| formula | symmetry | system | theory | remark | result | lab value |
|---|---|---|---|---|---|---|
| (001) Cr2 Fe1 Li1 Mg1 O8 V1 surface | C2/m | - | RPBE | - | adsorption energy of whole CO2 in RPBE -0.52 eV | - |
| SrSc2Hf2Sb2S | I4/mmm | - | DFT (r2SCAN) | - | bulk modulus 78 GPa | - |
| As11 Bi5 O23 | P1 | - | r²SCAN+rVV10 | - | volume 15.5 Å³ per atom | - |
| Ca3 La1 Sb3 | R3̄ | - | r²SCAN+rVV10 | - | bulk modulus 39 GPa | - |
| C6 Sc7 Y1 | R3 | - | r²SCAN+rVV10 | - | net magnetic moment 0.00 μB per atom | - |
| Cu1 Er1 O1 S1 | R3̄m | - | DD-r²SCANH | 4f levels left out | computed band gap 3.00 eV | - |
| Bi1 La2 O7 Ta1 | C222₁ | - | DFT (PBEsol) | - | computed least direct gap 2.98 eV | - |
| Ga2 N4 W1 | R3̄ | no spin | DFT (r2SCAN) | - | density 6.54 g/cm³; cohesive energy 5.15 eV/atom | - |
| MgWN2 | P21/m | - | DFT (r2SCAN) | - | volume 10.0 Å³ per atom | - |
| (201) Ga6 La1 surface | P4/nbm | - | the study of adsorption in HSE06 (starting from r²SCAN's structures) | - | adsorption energy of O by HSE06 -0.51 eV | - |
| Mg23OsMo8O48 | R3 | - | hybrid DFT (HSE06) | - | formation energy -2.38 eV per atom | - |
| CdPa2O6 | P-31m | - | hybrid DFT (HSE06) | - | formation energy -3.04 eV per atom | - |
| Hf1 O4 Pt1 | Cmmm | - | DFT (r2SCAN) | - | formation energy -2.16 eV per atom | - |
| Ba1 Os2 S1 Sn1 Y1 Zr3 | P4/nmm | - | DFT (r2SCAN) | the magnetic order is undecided | largest atomic moment 0.07 μB; magnetisation 0.02 T; size of the spin polarisation at Fermi level 27 %; lead of parallel spins over the best other order 0.0 meV per magnetic atom | - |
| Se3 Y2 | C2/c | - | r²SCAN+rVV10 | - | density 4.83 g/cm³; energy above competing phases 24 meV/atom; cohesive energy 5.52 eV/atom | Se3 Y2 (Fddd): density = 5.13 g/cm³ |
| Cd1 F16 Mg3 V4 | Cmm2 | - | r²SCAN+U | - | density 3.93 g/cm³; energy above competing phases 18 meV/atom | - |